Computed values

At the GGA-PBE level, Hf3NbC4 (R-3m) shows a density of states within about 0.4 eV of the Fermi level of 0.233 states/eV per atom.